At the r²SCAN+rVV10 level, Au substituting for Ir in Ca4Ir (Pm-3m) (1 in 8) (remark: doubtful: it includes the strain energy of another functional's geometry) shows a ΔE_sub of -1.03 eV.
According to r²SCAN+rVV10, a rhenium atom occupying a tantalum lattice site in trirutile-type magnesium ditantalate (1 out of 8) has a total spin magnetic moment of the cell of 2 μB and a largest local spin magnetic moment μ_spin of 1.095 μB.
At the PBEsol level, the (100) face of Fe-Pt-Ga compound FePt3Ga (C2/c) (6.5 Å thin film) shows a vacuum work function of 5.12 eV.
According to LAK, Sb substituting for Si (6-fold site) in BaSi4O9 (P-6c2) (1 in 8) (remark: doubtful: it includes the strain energy of another functional's geometry) has a ΔE_sub of 5.29 eV.
According to PBEsol, Co substituting for Ni in Ba2IrNiO6 (Fm-3m) (1 in 4) (remark: doubtful: two programs disagree under PBEsol) has a ΔE_sub of -0.56 eV.
According to HISS, indium gallium phosphide (InGa2P3) (P-4m2) has a calculated width of the largest electronic gap close to EF of 2.336 eV and a calculated occupied-unoccupied gap of 2.336 eV.
At the MS0 level, the La-Pd-Sn compound La2Pd2Sn (P4/mbm) (remark: doubtful: it includes the strain energy of another functional's geometry) shows a ΔEf of -0.96 eV per atom.
According to PBEsol, Si substituting for C (next to 3 Hf, 1 Nb and 2 Ta) in Hf3Ta4NbC8 (P2/m) (1 in 16) has a D(E) averaged from about 0.4 eV below to about 0.4 eV above EF of 0.291 states/eV per atom.
At the N12-SX level, the (11-20) face of magnesium beryllium zinc sulfide (MgBe2Zn2S5) (R3m) (5.5 Å thin film) (remark: doubtful: it includes the strain energy of another functional's geometry) shows a surface energy per unit area of 0.47 J m-2.
According to r2SCAN, neutral zinc on the germanium site (site 1 of 3) in strontium zinc tin germanide (Sr2Zn3SnGe4) (P-4m2) (30-atom cell, μi = μi(pure element)) (remark: doubtful) has a formation energy of 0.30 eV.
According to r2SCAN, the (100) face of Ta-Nb-W-Mo compound TaNb2W2Mo (Cmmm) (9.6 Å thin film) has a surface energy per unit area of 3.51 J m-2.
At the r2SCAN level, a zinc atom occupying a germanium lattice site (site 1 of 2) in strontium lanthanum ruthenium germanide (SrLaRu2Ge2) (P4mm) (1 out of 8) shows a unit cell dimension a of 4.385 Å, a cell parameter along the c axis of 7.162 Å, a mean distance between the dopant and its 4 nearest neighbours of 2.590 Å and a relative change in volume per atom of 0.978 %.
According to HSE06, a neutral vacancy on the tellurium sublattice (6-fold site) in barium calcium magnesium telluride (BaCaMgTe3) (Cmcm) (supercell of 36 atoms) has an average outward relaxation of the first-neighbor shell around the defect of -0.086 Å and a maximum host-atom displacement of 0.437 Å.
At the r2SCAN level, V substituting for Ta in Ti3TaC2N2 (R-3m) (1 in 4) shows a ΔE_sub of 0.40 eV.
At the HSE12s level, the (100) surface of CsMgBi (P4/nmm) (10.0 Å film) shows a calculated minimum direct band gap of 1.087 eV.
At the HSE06+D3(BJ) level, hafnium zirconium vanadium telluride (HfZrVTe6) (Cm) (remark: doubtful: it includes the strain energy of another functional's geometry) shows a ΔEf of -0.80 eV per atom.
According to r2SCAN, a nitrogen atom occupying a boron lattice site in hP16-tungsten triboride (P6_3/mmc) (1 out of 36) has a D(E) averaged from about 0.4 eV below to about 0.4 eV above EF of 0.162 states/eV per atom.
According to r²SCAN+SOC, BaNi2SnSb (P4/nmm) has a D(E) averaged from about 0.4 eV below to about 0.4 eV above EF of 0.671 states/eV per atom.
According to HISS, the (010) face of potassium nickel selenide (K2Ni3Se4) (Fddd) (10.4 Å thin film) (remark: doubtful: it includes the strain energy of another functional's geometry) has a surface energy per unit area of 1.09 J m-2.
At the HSE06 level, the (010) face of Ag-Al compound Ag2Al (P2_1/m) (8.9 Å thin film) shows a D(E) averaged from about 0.2 eV below to about 0.2 eV above EF of 0.253 states/eV per atom.
At the N12 level, ordered Cd0.8Hg0.2O (001) (I4/m) (7.1 Å thin film) (remark: doubtful: it includes the strain energy of another functional's geometry) shows a surface energy per unit area of 0.55 J m-2.
According to r2SCAN, a neutral Pd vacancy (site 1 of 3) in Y2Pd4ZnSi3 (P-4m2) (30-atom cell, from the pure elements) has a formation energy of 2.18 eV.
According to PET-OMAD-S+D3(BJ) (machine-learned potential), ordered Ga0.4Al0.6As0.4Sb0.6 (R3m) has a ΔEf of -0.12 eV per atom.
At the HSE06+D3 level, a freestanding sheet of diantimony trisulfide (P2_1/c) (4 monolayers) shows a VBM depth below vacuum of 6.22 eV.
At the r²SCAN+rVV10 level, strontium nickel phosphide (SrNi4P2) (P4_2/mnm) shows an atomic volume of 13.4 A^3/atom.
At the PBEsol level, the (10-10) surface of Ca3RhIn3Ge2 (P-62m) (19.0 Å film) shows a vacuum work function of 3.26 eV.
According to rVV10, a sheet of Zr3VSe8 (R-3m) (1 layer) has a calculated energy band gap of 0.00 eV.
At the PBEsol+D3(BJ) level, the Mg-Cu-Zn compound Mg4CuZn (I422) (remark: doubtful: it includes the strain energy of another functional's geometry) shows a ΔEf of -0.07 eV per atom.
According to r2SCAN, Ta2CoIrGe2 (Cmm2) has a calculated energy band gap of 0.00 eV.
According to WC, a film, in (110) orientation, of Ti-Fe-Ni compound Ti4FeNi (about 8 Å thick, with copper in place of the outermost iron) has a calculated energy band gap of 0.00 eV.
At the r²SCAN+SOC level, neutral germanium on the tellurium site (site 1 of 5) in Ge3Sb2SeTe5 (Cm) (supercell of 33 atoms) shows a D(E) averaged from about 0.4 eV below to about 0.4 eV above EF of 0.317 states/eV per atom.
According to LDA, a neutral vacancy on the hafnium sublattice in Mg-Hf-Pd compound Mg3HfPd4 (P4/mmm) (supercell of 32 atoms) has a D(E) averaged from about 0.4 eV below to about 0.4 eV above EF of 0.448 states/eV per atom.